DFT results

Ba8Rh2Au in C2/m
functional: r²SCAN+rVV10
DOS at EF: 0.60 per eV per atom

HgHfSe2 in R3m
functional: r²SCAN+rVV10
computed Eg (direct): 0.82 eV
computed electronic band gap Eg with SOC included: 0.58 eV

ScMg2Au4Al in R-3m
functional: r2SCAN
imaginary part of the dielectric constant due to interband transitions at 0.5 eV: 84
imaginary part of the dielectric constant due to interband transitions at 0.75 eV: 68
imaginary part of the dielectric constant due to interband transitions at 1 eV: 51
imaginary part of the dielectric constant due to interband transitions at 1.25 eV: 37
imaginary part of the dielectric constant due to interband transitions at 1.5 eV: 23
imaginary part of the dielectric constant due to interband transitions at 2 eV: 17

CoSc2TiO6 in R3
functional: r²SCAN+U
average on-site plus induced spin moment μs per Co: 3 μ_B

LuBi2O4Br in P4/mmm
functional: r2SCAN
Bi 6p orbital occupancy per atom: 1.4
centroid of the occupied Bi 6p PDOS (E_VBM = 0): -3.54 eV
O 2p orbital occupancy per atom: 5.0
centroid of the occupied O 2p PDOS (E_VBM = 0): -2.57 eV
Br 4p orbital occupancy per atom: 5.5
centroid of the occupied Br 4p PDOS (E_VBM = 0): -1.80 eV

AgNb2O6 in P21/c
functional: r2SCAN
formation energy from the elements: -2.2 eV/atom

Ca3(BO3)As in P63/mmc
functional: HSE06
computed E_gap: 3.0 eV

C11H14Cl3NO6 in P21
functional: r²SCAN+SOC
valence-band spin splitting Δv: 4 meV
spin splitting ΔCB: 0.00 meV

Sc2TaIr5B2 in P4/mbm
functional: r2SCAN
density of states at the Fermi level with spin-orbit coupling: 0.30 per eV per atom
cohesive energy Ec including the spin-orbit interaction: 6.85 eV/atom

Rb3SmP2S8 in P21
functional: r²SCAN+rVV10
energy spacing of the two uppermost valence bands: 0.06 eV

Sr2Ag3GaAl4 in P-4m2
functional: r2SCAN
ωp: 5.13 eV
Fermi-surface rms average of vF: 7.19 ×10⁵ m/s
ρλ: 13.8 ×10⁻¹⁶ Ω m²
minimum plasma frequency: 3.91 eV
maximum plasma frequency: 5.65 eV
resistivity–mean free path product along the best axis: 11.3 ×10⁻¹⁶ Ω m²

C40 CrSi2 in P6222
functional: r2SCAN
average net Bader charge per Cr atom: 0.42 e
average net Bader charge per Si atom: -0.21 e

TlErTe2 in R-3m
functional: r²SCAN+rVV10
electron DOS mass mde: 2.8 m_e
electron effective density of states (Nc) at 300 K: 1.2e+20 cm⁻³
energy difference between the first and second conduction bands: 0.42 eV
valence-band hole effective mass: 0.22 m_e
hole density-of-states effective mass: 0.22 m_e
valence-band effective DOS at 300 K: 2.6e+18 cm⁻³

La8RuPd2C in P2/m, 99Ru Mössbauer resonance
functional: r2SCAN
isomer shift at Ru nuclei with respect to a metallic Ru absorber: 0.42 mm/s
signed quadrupole coupling constant (QCC) of Ru: 0.28 mm/s
Vzz at the Ru nucleus: 3.58 ×10²¹ V/m²
η of the EFG at Ru: 0.03

C16H12F3NO2 in P-1
functional: r²SCAN+rVV10
C 2p orbital occupancy per atom: 2.7
centroid of the occupied C 2p PDOS (E_VBM = 0): -4.94 eV
H 1s orbital occupancy per atom: 0.7
centroid of the occupied H 1s PDOS (E_VBM = 0): -5.55 eV
O 2p orbital occupancy per atom: 4.3
centroid of the occupied O 2p PDOS (E_VBM = 0): -4.24 eV

Ag2BiCl5 in C2/c
functional: HSE06
computed Eg (direct): 3.35 eV
computed electronic band gap Eg with SOC included: 2.47 eV
computed minimum direct band gap with spin-orbit coupling: 2.59 eV

CuGeO3 in C2/m
functional: r²SCAN+rVV10
electron effective mass m*: 3.70 m_e

chalcopyrite AgGaS2
functional: r²SCAN+SOC
valence-band spin splitting Δv: 2 meV
coefficient α of the SOC-induced valence-band spin splitting: 0.07 eV Å
spin splitting ΔCB: 0.00 meV

FeNi9Ge2 in P4/mmm
functional: r2SCAN
remark: metallic, and in good metals electrons carry most of the heat
Pugh ratio (K/G): 2.10
longitudinal sound velocity: 6.14 km/s
shear sound velocity: 3.31 km/s
Debye-averaged speed of sound: 3.69 km/s
Debye temperature TD: 495 K
minimum lattice thermal conductivity: 1.4 W/(m K)

Cs3Cd4F12 in Im-3m
functional: r2SCAN
imaginary part of the dielectric constant due to interband transitions at 0.5 eV: 0.73
imaginary part of the dielectric constant due to interband transitions at 0.75 eV: 0.18
imaginary part of the dielectric constant due to interband transitions at 1 eV: 0.32
imaginary part of the dielectric constant due to interband transitions at 1.25 eV: 0.35
imaginary part of the dielectric constant due to interband transitions at 1.5 eV: 0.18
imaginary part of the dielectric constant due to interband transitions at 2 eV: 0.01

Ba2NbN3 in C2/c
functional: r2SCAN
pressure coefficient of the band gap dE_g/dP: -19.1 meV/GPa
computed volume deformation potential of the band gap aV: 1.27 eV
computed aV (lowest direct gap): 1.12 eV
bulk modulus (K): 66.3 GPa

CrFeB in Ima2
functional: r2SCAN
elastic modulus c44: 177 GPa
elastic modulus c55: 196 GPa
elastic modulus c66: 182 GPa

Ca5Cu2Sn5 in Immm
functional: r2SCAN
elastic modulus c44: 18.5 GPa
elastic modulus c55: 39.9 GPa
elastic modulus c66: 35.2 GPa

Ir3Zn2Ga2 in R-3m
functional: r2SCAN
C_abs/V of a small sphere in water (400–700 nm): 23 μm²/μm³
C_abs/V of a small sphere in water (700–1350 nm): 4.2 μm²/μm³